DFT results

- HfP2O6F2 (P-3m1, trigonal), 2D form, 1 monolayer: r2SCAN+D3(BJ) cleavage energy 0.26 J/m^2
- Y8Ag2Ga (C2/m, monoclinic): SCAN+rVV10 (remark: doubtful: it includes the strain energy of another functional's geometry) ΔHf -0.30 eV per atom
- RuCoSi2 (P21), (100) surface, 9.1 Å film: DFT-r2SCAN magnetic moment per atom 0.07 Bohr magnetons per atom
- Sr2AuAg3Al4 (C222), Sn substituting for Al (site 2 of 3), 1 in 12: r2SCAN+SOC density of states within about 0.4 eV of the Fermi energy 0.427 states/eV per atom
- Sn2Ge3C (P3m1), N substituting for C, 1 in 4: PET-MAD-S 1.6 (machine-learned potential) substitution energy E_sub -0.68 eV
- MgCd3Se2Te2 (Cmm2), Sb substituting for Cd (site 1 of 2), 1 in 12: DFT-PBEsol total magnetization of the cell 0.926 μ_B, maximum site-projected spin moment 0.267 μ_B
- RuAl3 (P42/mnm): DFT (LDA) (remark: doubtful: it includes the strain energy of another functional's geometry) ΔHf -0.47 eV per atom
- CZTS (Cu2ZnSnS4) (I-4, tetragonal), Co dopant on a Sn site (CoSn), 1/5 substitution: DFT-r2SCAN total magnetization of the cell 1.048 μ_B, maximum site-projected spin moment 2.081 μ_B
- Ca2Pd4AlGe3 (P-4m2): DFT-PBEsol density of states within about 0.4 eV of the Fermi energy 0.523 states/eV per atom
- Hf9TiIn2 (P4/mmm), neutral Ti-on-In antisite, 24-atom cell, from the pure elements: DFT-PBEsol E_form 1.23 eV
- TeSe2 (R-3m, rhombohedral), 2D form, 2-layer: HSE06+D3 theoretical band gap 0.73 eV
- CsTe (Pbam, orthorhombic), Ba dopant on a Cs site (BaCs), 25% Ba substitution: DFT (LDA) (remark: doubtful: the moment doesn't fit the electron count, so bands are partly filled on this k-mesh) theoretical largest energy gap near the Fermi level 0.525 eV, theoretical HOMO-LUMO gap 0.000 eV